DFT results

PET-OMAD-S (machine-learned potential) predicts that Cd2Hg2SSe3 (P3m1) has a shear modulus (Hill average) of 14.05 GPa, a Young's modulus (Hill average) of 38.69 GPa, an elastic constant C11 of 71.34 GPa, an elastic constant C12 of 45.26 GPa, an elastic constant C13 of 38.65 GPa and an elastic constant C33 of 82.21 GPa.